Simulation summary

amorphous oxide of Ga and Zn in the atomic ratio 1:2, O atom (bonded to 2 Ga and 1 Zn; to 2 Ga and 2 Zn without the defect; 3.00 Å from the defect) at an O vacancy holding one H (charge -1; as H on metal; the missing O was bonded to 1 Ga and 3 Zn; nearest metals Zn at 1.5 Å, Zn at 1.6 Å, Zn at 1.8 Å, Zn at 2.0 Å and Zn at 3.3 Å) by r2SCAN meta-GGA (remark: not checked against measurements; a learned potential made the glass; metals trap two of the electrons, and in HSE06 such forms are almost never as stable as charge +1; without the cell's charged background, about 0.2 eV higher per unit of positive charge; with the core hole its sign may differ) -> initial-state ΔBE(O 1s) vs. the O mean in the defect-free film 0.25 eV, defect-induced initial-state shift in the O 1s binding energy of the same atom -0.39 eV
AlMe3 adsorbed on α-cristobalite SiO2(101) with 4.9 NH2 per nm², coverage 0.61 per nm², intact by r²SCAN+rVV10 (remark: the surface is metastable, as it has a lower form) -> adsorbate net charge from Bader analysis -0.01 e, vacuum energy level shift on adsorption 0.98 eV
HfAl2O5 (amorphous), one He atom, static, min.-energy site, 1 cell, d(center–nearest atom) = 2.37 Å in pristine glass, min. contact d(He···O) = 2.41 Å by r²SCAN+rVV10 (remark: a learned potential made the glass) -> helium partial charge from Bader analysis -0.04 e, largest single-atom displacement of the glass network 0.07 Å, E_strain (glass) 0.02 eV
gas-phase dissociative ionization e⁻ + ZnMe(SiH3) → Zn(SiH3) + CH3⁺ + 2 e⁻ by ωB97M-V//ωB97X-D3(BJ) (remark: not checked against measurements) -> reaction threshold energy from thermochemistry at 0 K 12.78 eV
stepped Ru(10-15) with one Ru atom at a depth of 2.3 Å replaced by In by r²SCAN+rVV10 on rescaled rev-vdW-DF2 geometries (remark: the same calculation in rev-vdW-DF2 missed its lab check on pure metals) -> ΔE_sub (In from InH3(g) − 3/2 H2(g), Ru to Ru(s)) -1.28 eV, segregation energy E_seg with respect to the same type of site at a depth of 3.9 Å (negative if this site is favoured) -0.02 eV
cubic Cu in Fm-3m, No. 225, pair of substitutional Si and Cl atoms on the Cu sublattice, 108-atom host supercell by PBEsol on rescaled r²SCAN geometries (remark: not checked against measurements; only an order of magnitude, with no vibrational entropy) -> log10 of the equilibrium association constant K = [XY]/([X][Y]) in dilute solution at 100 °C (pair and free-solute concentrations per host atom) 1.5, log10 of the equilibrium association constant K = [XY]/([X][Y]) in dilute solution at 400 °C (pair and free-solute concentrations per host atom) 1.2
gas-phase dissociative electron attachment e⁻ + WCl5(OMe2) → WCl5⁻ + Me2O by PBE0-D3(BJ)//ωB97X-D3(BJ) (remark: not checked against measurements) -> reaction threshold energy from thermochemistry at 0 K -2.54 eV
amorphous TiO2 with 4.1 OH per nm², carrying the product of Mo(CO)6 → Mo(CO)5* + CO, reaction Mo(CO)5* + H2 → Mo(CO)5(H2) (which leaves the surface), 1.46 nm² cell, gas at 10 Pa by transition-state theory on optB88-vdW//r²SCAN+rVV10 (remark: not checked against measurements; one patch of a glass that a learned potential made) -> lg(r_net / s⁻¹) per site, competing pathways excluded, T = 150 °C -4.4, lg(r_net / s⁻¹) per site, competing pathways excluded, T = 250 °C -2.8, lg(r_net / s⁻¹) per site, competing pathways excluded, T = 350 °C -1.7, lg(r_net / s⁻¹) per site, competing pathways excluded, T = 450 °C -0.9
wurtzite ZnO in P63mc, Cu on Zn's site, charge +1, spin 1, about C1 symmetry, nucleus: O with 1 Cu at 1.88 Å and 3 Zn at 2.00 to 2.05 Å, 1.88 Å from the atom with the most spin by r²SCAN on HSE06 geometries (remark: in a test radical the isotropic part was over 25% off the all-electron value) -> a_iso(¹⁷O) -19.3 MHz, ¹⁷O dipolar hyperfine coupling T (A∥ = a_iso + 2T) -11.5 MHz
1T-HfS2 in P-3m1, No. 164, W_{Hf} defect by DD-RSH-CAM -> FWHM at 300 K of the luminescence from hole capture by a centre of charge -1 0.36 eV
oxygen–ruthenium neutral-atom pair in isolation, b = 0 trajectory on the lowest electronic state found, as a function of relative translational energy by scalar-relativistic r²SCAN (remark: not checked against measurements) -> distance of closest approach at 1000 eV 0.4427 Å, distance of closest approach at 3000 eV 0.2889 Å
C in Fd-3m, Hf on C's site, net spin 0 μB at charge 0 and 1 μB at charge -1 by r2SCAN meta-GGA (remark: one charge would lose its carrier to a band; this method missed its lab check) -> (-/0) thermodynamic transition level above the valence band edge 4.38 eV, (-/0) thermodynamic transition level below the conduction band edge -0.02 eV
diamond cubic Si in Fd-3m, S on Si's site next to interstitial C, charge +1, spin 1/2, about Cs symmetry, nucleus: C with 1 S at 1.74 Å and 2 Si at 1.89 Å, part of the defect and with the most spin by HSE06 hybrid DFT -> isotropic HFCC for ¹³C 74.3 MHz, dipolar part of the ¹³C hyperfine interaction, (A∥ − A_iso)/2 53.0 MHz, Voronoi spin population of the atom 0.575 electrons, s-orbital spin population in the atom's PAW sphere 0.020 electrons, local p-channel spin population (PAW-sphere projection) 0.297 electrons
gas-phase dissociation Mg(SMe)2 → Mg(SMe) + SMe by r²SCAN-D4//ωB97X-D3(BJ) (remark: not checked against measurements) -> bond cleavage energy at 0 K 3.04 eV
amorphous Ta2O5 with 4.7×10¹⁴ OH/cm², reaction O-H* + RuCpEt(CO)2 → O-RuEt(CO)2* + CpH (RuCpEt(CO)2 = dicarbonyl(cyclopentadienyl)(ethyl)ruthenium), 1.27 nm² supercell by HSE06-D3(BJ)//r²SCAN+rVV10 (remark: not checked against measurements; one patch of a glass that a learned potential made; the slab has a lower form) -> energy of the adsorbed products relative to the separated reactants -0.28 eV, reaction energy from the separated reactants to the separated products 0.75 eV, desorption energy of the gaseous by-product 1.03 eV
amorphous 4:2:3 indium-gallium-zinc oxide, O atom (bonded to 3 In and 1 Zn; 3.24 Å from the defect) at interstitial H (charge -1; as H on metal; nearest metals In at 1.9 Å, In at 1.9 Å, Ga at 2.8 Å, Ga at 2.9 Å and In at 3.2 Å) by LAK on r²SCAN geometries (remark: such values missed their lab check; a learned potential made the glass; usually not the lowest form at this charge) -> ¹⁷O quadrupolar coupling constant C_Q 3.88 MHz